Computed values

| compound | space group | system | theory | remark | result |
|---|---|---|---|---|---|
| tetragonal hafnium silicate (HfSiO4) | I41/amd | indium incorporated on the hafnium sublattice (InHf) | HSE | a lower state may be missing; the host's gap may be too narrow; not checked against measurements | transition level above valence band (+1/-1) 0.52 eV; transition level below conduction band (+1/-1) 6.70 eV |
| monoclinic HfO2 | P21/c | C on O's site, on the O site with 3 Hf neighbours at a mean 2.08 Å, net spin 0 μB at charge +4 and 1 μB at charge +3, in a metastable form at charge +3 | HISS | it has rearranged away from the named sites; this method missed its lab check | transition level above valence band (+4/+3) 3.47 eV; transition level below conduction band (+4/+3) 3.10 eV |